DFT results

formula	space group	theory	result
AgAlO4Zn2	I-42m, no. 121	SevenNet-0 (machine-learned potential)	shear modulus (Hill average) 32.16 GPa; Young's modulus (Hill average) 88.53 GPa; elastic constant C11 159.3 GPa; elastic constant C12 115.3 GPa; elastic constant C13 105.2 GPa; elastic constant C33 125.2 GPa
ClK2O6Y	Fm-3m, no. 225	DFT (PBEsol)	shear modulus (Hill average) 85.85 GPa; Young's modulus (Hill average) 210.3 GPa; elastic constant C11 254.6 GPa; elastic constant C12 63.95 GPa; elastic constant C44 80.05 GPa; Poisson's ratio (Hill average) 0.225
Rb3AsO4	P63	r2SCAN meta-GGA	shear modulus (Hill average) 2.84 GPa; Young's modulus (Hill average) 7.67 GPa; elastic constant C11 8.93 GPa; elastic constant C12 6.57 GPa; elastic constant C13 9.08 GPa
CuInZnZr	F-43m, no. 216	PET-MAD-S 1.6 (machine-learned potential)	shear modulus (Hill average) 30.01 GPa; Young's modulus (Hill average) 81.68 GPa; elastic constant C11 129.0 GPa; elastic constant C12 82.22 GPa; elastic constant C44 35.46 GPa; Poisson's ratio (Hill average) 0.361